First-principles data

## clean (0001) surface of titanium, Cl atom (bonded to 3 Ti of the surface) of the adsorbed product of the step MoCl5 → MoCl4* + Cl*, areal coverage of 0.84 per square nanometer
RPBE ΔSCF on r2SCAN+rVV10 geometries results
remark: its lab check passed, but had no case like this; the product may have lower forms
core-level Cl 2p3/2 binding energy (from the Fermi level, calibrated to one measured line): 199.62 eV

## zinc-blende AlP [F-43m], Fe on Al's site, neutral, 5 unpaired electrons, 1e20 defects/cm³
HSE06 (partly with r2SCAN force constants) + T-matrix and Boltzmann transport results
remark: the same calculation in r2SCAN missed its lab check; leaves out scattering by the defect's spin or reorientation
mean phonon-defect scattering rate from the force-constant change alone (1 THz): 0.050 ns⁻¹
mean phonon-defect scattering rate from the force-constant change alone (1.5 THz): 0.26 ns⁻¹
mean phonon-defect scattering rate from the force-constant change alone (2 THz): 0.87 ns⁻¹
mean phonon-defect scattering rate from the force-constant change alone (3 THz): 5.6 ns⁻¹
mean phonon-defect scattering rate from the force-constant change alone (4 THz): 19 ns⁻¹
mean phonon-defect scattering rate from the force-constant change alone (6 THz): 31 ns⁻¹

## gas-phase reaction TaClI4 + HCl → TaCl2I3 + HI
r2SCAN-D4//ωB97X-D3(BJ) results
remark: the same calculation in ωB97M-V missed its lab check on activation energies
activation enthalpy at 298 K (from separated reactants, singlet path): 4.0 kJ/mol

## monolayer MoS2, one impact of a neutral 50 eV Ar atom, approach at 75° from perpendicular, extrapolated incoming path passing two first-layer S atoms at 1.74 and 1.81 Å, target temperature 0 K
r2SCAN molecular dynamics results
remark: the error in the total energy is over a tenth of the energy lost; one trajectory, not a mean
kinetic energy of the atoms that stay (at the run's end, after 188 fs): 1.42 eV
gain in potential energy (at the run's end, after 188 fs): 2.13 eV
energy carried off by the damping that stands for the surrounding solid (at the run's end, after 188 fs): 0.15 eV

## bixbyite In2O3 [Ia-3], N on O's site next to Zn on In's site, charge +3, spin 1/2, on the In site with 6 O at a mean 2.19 Å, about C1 symmetry, nucleus: In with 5 O at 2.07 to 2.17 Å, 3.69 Å from the atom with the most spin
DD-PBE0 on HSE06 geometries results
net spin on the atom (in its Voronoi cell): 0.001 electrons

## AlN(10-10), with one NH2 on each top Al and one H on each top N, band of the bend of NH bonded to Al and Hf (mixed with the antisymmetric Hf-N stretch of NH2 bonded to Hf; the lower in wavenumber of 2 such; one mode per cell) at the reacting site after the step N-H* + N-Hf(NH2)3* → (N)2Hf(NH2)2* + NH3 (earlier: HfCl4 binds at N-H and loses Cl as HCl, then NH3 replaces the grafted group's Cl with NH2, releasing HCl (three times)), 0.9 nm² cell
PBEsol results
remark: not checked against measurements; the product may have lower forms; rough, from few k-points
infrared intensity (per cell, summed over both in-plane directions): 16 km/mol

## F-substituted α-quartz SiO2(0001) (9.7 geminal silanols nm⁻² before, 6.3 nm⁻² OH → F), recoil ejection of SiF2 from the surface, outward-normal kick to SiF2 (2× Si-O surface bonds, Si at −1.28 Å relative to the highest atom), 1.44 nm² cell area, 0 K, one trajectory, 17.77 eV recoil, fragment comprising the kicked atoms and ligands that remained bound to them, less any that dissociated
r2SCAN molecular dynamics results
remark: may be off, as the trajectory didn't conserve energy well
kinetic energy of the departing fragment along the normal (at 278.23 fs): 0.19 eV
kinetic energy of the departing fragment along the normal (at 344.23 fs): 0.37 eV

## gas-phase dissociation Ti(SiH3)(NMe2)3 → Ti(SiH3)(NMe2)2 + NMe2
PBE0-D3(BJ)//ωB97X-D3(BJ) results
remark: not checked against measurements
bond dissociation energy at 0 K: 3.45 eV

## bilayer of boron phosphide on WSSe (S-W-Se from the bottom) midway between AbA Ba and AbA Cb stacking, atomic planes listed from the bottom, A/B/C for anions, layers strained to share one in-plane unit cell
rev-vdW-DF2 results
remark: not checked against measurements; sensitive to the choice of valence shells
energy relative to AbA Ba stacking: -3.61 meV per unit cell
interlayer spacing between the facing atomic planes: 3.522 Å

## baddeleyite (ZrO2), Te_O defect, charge -1, spin 1/2, on the O site with 3 Zr at a mean 2.09 Å, about C1 symmetry, nucleus: Zr with 7 O at 2.06 to 2.26 Å, 3.22 Å from the atom with the most spin
r2SCAN on HSE06 geometries results
remark: not checked against measurements
quadrupole coupling eQVzz/h of ⁹¹Zr: -32.2 MHz

## the gas-phase dissociation La(NH2)(NEtMe)2⁻ → La(NH2)(NEtMe) + NEtMe⁻
ωB97M-V//ωB97X-D3(BJ) results
remark: not checked against measurements
dissociation energy at 0 K: 3.15 eV

## 4H-SiC, (Ga_Si + S_C) complex, 4H polytype, charge 0, spin 1/2, on the hexagonal site of C and the hexagonal site of Si, about C1 symmetry, nucleus: C with 4 Si at 1.87 to 1.90 Å, 4.52 Å from the atom with the most spin
HSE06 results
remark: may not be the lowest state of this charge; the cell is far too small for this state; sensitive to the k-mesh
net spin on the atom (in its Voronoi cell): 0.011 electrons
net s spin on the atom (in its PAW sphere): 0.005 electrons
net p spin on the atom (in its PAW sphere): 0.002 electrons

## gas-phase protolysis Ru(MeCp)2 + HI → Ru(MeCp)I + MeCpH, MeCpH: 1-methylcyclopentadiene
ωB97X-D3(BJ) results
reaction entropy at 298 K and 1 bar: 75.1 J/(mol K)
zero-point contribution to the reaction enthalpy: 8.1 kJ/mol

## amorphous Ga-Zn mixed oxide with a molar Ga-to-Zn ratio of 1:1, O atom (bonded to 2 Ga and 1 Zn at 1.86 to 2.01 Å), no defects, quench #6
HSE06 on r2SCAN geometries results
remark: such values missed their lab check; a learned potential made the glass
quadrupole coupling C_Q of ¹⁷O: 4.94 MHz

## reaction Si2H6* → SiH3SiH2* + H* on Ni-terminated δ-Ni2Si(100) (axes b < a < c) precovered with 5.7 Cl per nm², A = 1.05 nm²
rev-vdW-DF2 results
remark: this method missed its lab check on clean surfaces' barriers; the barrier may be too high, as the path starts above the reactants' lowest state; the saddle has no imaginary mode on a rigid slab
energy of the transition state relative to the gas-phase reactant: -1.08 eV
energy of the transition state less that on the clean surface, both relative to the gas: 1.91 eV

## clean (110) surface of molybdenum, band of the skeletal bend at CH bonded to two C and Ru (mixed with the bend of CH bonded to two C and Ru; skeletal bend at Ru bonded to five C and four Mo; the higher in wavenumber of 2 such; 2 modes per cell) at the reacting site after the step RuCp2 → Ru(C5H5)* + C5H5*, simulation cell of 1.1 nm²
rev-vdW-DF2 results
remark: not checked against measurements; the product may have lower forms
infrared intensity (per cell, field normal to the surface): 0.4 km/mol

## amorphous In-Ga mixed oxide with a molar In-to-Ga ratio of 1:5, O atom (bonded to 1 In and 2 Ga; 1.44 Å from the defect) at an O vacancy holding one H (charge -1; as H on metal; the missing O was bonded to 3 Ga; nearest metals Ga at 1.7 Å, Ga at 1.8 Å, Ga at 2.2 Å, In at 3.2 Å and Ga at 3.4 Å)
r2SCAN results
remark: such values missed their lab check; a learned potential made the glass; metals trap two of the electrons, and in HSE06 such forms are almost never as stable as charge +1
quadrupole coupling C_Q of ¹⁷O: -5.46 MHz
field-gradient asymmetry η: 0.39

## β-ZrF4 (100) surface, reaction Zr(dmae)3* + F* → Zr vacancy + ZrF(dmae)3(g) (dmae = 2-dimethylaminoethoxide) at a top Zr atom (originally bonded to 6 F), cell area 1.54 nm²
HSE06-D3(BJ)//r2SCAN+rVV10 results
remark: not checked against measurements; a state may be metastable
desorption energy of the etch product: 3.69 eV

## tungsten diffusion along the CSL heterointerface of Mo(110) and Ti-terminated TiN(111), 14:13 coincidence cell, rotation angle 0.8°, TiN strained by 0.2% and -2.7%
r2SCAN results
remark: this method missed its lab check; an idealized interface
segregation energy from its most stable site in bulk Mo (negative if bound): 0.00 eV

## the gas-phase reaction WCl5 + SiH3OH → W(OSiH3)Cl4 + HCl, second reactant: a molecular model of a lone silanol, in its smallest model; surface modeled: silica
r2SCAN-D4//ωB97X-D3(BJ) results
remark: not checked against measurements; strong spin-orbit coupling is left out
reaction enthalpy at 298 K: -36.8 kJ/mol

## SiH3N(CH3)2* → SiH2N(CH3)2* + H* on I-precovered, Si-terminated Mo3Si(110) (5.9 I/nm²), A = 1.35 nm²
optB88-vdW//rev-vdW-DF2 results
remark: the same calculation in rev-vdW-DF2 missed its lab check on clean surfaces' barriers; the layer rearranges into a higher form than its reference, and a lower one may exist; getting through the layer probably has a higher barrier
activation barrier from the adsorbed reactant: 1.23 eV
energy of the transition state relative to the gas-phase reactant: 0.72 eV

## CuAl2 [I4/mcm], substrate-free layer, 1.12 nm thick, parallel to the (101) plane, conduction along [010] at 300 K, slab of 18 atomic layers cleaved to leave Al 0.34 Å above the underlying Cu plane on each face, ordered array of 4.3 N adatoms per nm² on the upper face
r2SCAN results
remark: not checked against measurements; partly reconstructed from the ideal cut
ballistic conductance per width: 6.42 G₀/nm
ballistic conductance per cross-sectional area: 0.443 ×10¹⁵ S/m²
ratio to the bulk's ballistic conductance per area: 0.477
ratio to the bulk's conductivity (at the same constant relaxation time): 0.239

## hafnium substituting for gallium near the interface of amorphous HfO2 on amorphous InGaZnO4, layer: amorphous InGaZnO4, distance from interface 1: 1.1 Å, bonded atoms: 5 O
HSE06 results
remark: one site in one model; shallow levels aren't counted
stable charge across the gap of amorphous InGaZnO4: 1 e

## a-InGaZnO (In:Ga:Zn = 3:2:1), O atom (bonded to 4 In; 2.39 Å from the defect) at an O vacancy (charge +2; the missing O was bonded to 3 In; nearest metals In at 2.0 Å, In at 2.3 Å, In at 2.4 Å, Ga at 3.1 Å and Ga at 3.4 Å)
r2SCAN results
remark: such values missed their lab check; a learned potential made the glass
quadrupole coupling C_Q of ¹⁷O: 3.92 MHz
field-gradient asymmetry η: 0.57

## the reaction Mo(NH3)(CO)5* → Mo(CO)5* + NH3* on Mo/N-terminated β-Mo2N(001)
harmonic transition-state theory on optB88-vdW//rev-vdW-DF2 results
remark: the same calculation in rev-vdW-DF2 missed its lab check on barriers; only an estimate, as no saddle converged; further bonds break past the saddle
log10 of the forward rate constant in s⁻¹ (200 °C): 3.0
log10 of the forward rate constant in s⁻¹ (300 °C): 4.9
log10 of the forward rate constant in s⁻¹ (400 °C): 6.2

## binding of SO4²⁻ to [Sn(SO4)(H2O)3] in water to give [Sn(SO4)2]²⁻ and 3 H2O, ligand, in any protonation state: sulfate
ωB97M-V/SMD//B3LYP-D4 with no outer waters results
remark: this method missed its lab check; the method's mean absolute error on like measurements is 9.3 log units
log10 of the binding constant at 25 °C: 9.9
standard Gibbs energy of reaction at 25 °C: -56.3 kJ/mol

## interstitial H near the HfO2/Ge(001) interface, 0.5 Å into the Ge from interface 2, the lower (001) face of Ge against HfO2, bonded to 1 O at charge +1, bonded to 1 O at charge -1
HISS results
remark: one site in one model; the H stays a proton, with its electrons on the stack's own atoms; its depth differs with its charge; the same calculation in HSE06 missed its lab check
effective correlation energy U (charge 0): -5.09 eV

## N on O's site near the interface of amorphous Al2O3 on amorphous InGaZn4O7, 5.2 Å into the amorphous Al2O3 from interface 1, at a site bonded to 3 Al, Fermi level at the VBM of amorphous InGaZn4O7, against N2 molecules and O2 molecules
r2SCAN results
remark: one site in one model; not checked against measurements
formation energy (charge +1): 3.82 eV
formation energy (charge 0): 4.88 eV
formation energy (charge -1): 6.14 eV

## a single W adatom on Cu(100) with Pd in a quarter of its top layer
r2SCAN+rVV10 results
remark: functionals disagree on its spin; the added element's arrangement is assumed
distance to the nearest Cu atom (at the easiest hop's saddle): 2.40 Å
height above the clean surface's outermost atom (at the easiest hop's saddle): 1.89 Å
Bader charge (at the easiest hop's saddle): 0.35 e
magnitude of its Hirshfeld spin moment (at the easiest hop's saddle): 3.79 μB

## amorphous Ga-Zn mixed oxide with a molar Ga-to-Zn ratio of 5:1, Ga atom (with a share of the trapped electrons; neighbours O at 1.87, 1.89 and 1.91 Å; nearest metal Ga at 2.42 Å; 1.61 Å from the defect) at an O vacancy holding one H (charge -1; as H on metal; the missing O was bonded to 2 Ga and 1 Zn; nearest metals Ga at 1.6 Å, Ga at 1.6 Å, Zn at 2.3 Å, Ga at 2.9 Å and Ga at 3.1 Å)
HSE06 on r2SCAN geometries results
remark: such values missed their lab check; a learned potential made the glass; metals trap two of the electrons
quadrupole coupling C_Q of ⁷¹Ga: -23.7 MHz
field-gradient asymmetry η: 0.48

## ZnSe [F-43m], Cu replacing Zn at a full screw dislocation, Burgers vector 1/2⟨110⟩, line along ⟨110⟩, lowest-energy core found, one defect per 16.0 Å of dislocation line
r2SCAN results
distance from Cu to its nearest atom (in the bulk, charge -1): 2.41 Å
Löwdin charge of Cu (in the bulk, charge -1): 0.65 e

## wurtzite GaN, Pd_Ga defect, charge state 0, 3 unpaired spins, defect concentration 1e20 cm⁻³
r2SCAN + T-matrix and Boltzmann transport results
remark: this method missed its lab check; leaves out scattering by the defect's spin or reorientation
mean phonon-defect scattering rate from the mass change alone (1 THz): 0.013 ns⁻¹
mean phonon-defect scattering rate from the mass change alone (1.5 THz): 0.073 ns⁻¹
mean phonon-defect scattering rate from the mass change alone (2 THz): 0.27 ns⁻¹
mean phonon-defect scattering rate from the mass change alone (3 THz): 2.3 ns⁻¹
mean phonon-defect scattering rate from the mass change alone (4 THz): 19 ns⁻¹
mean phonon-defect scattering rate from the mass change alone (6 THz): 16 ns⁻¹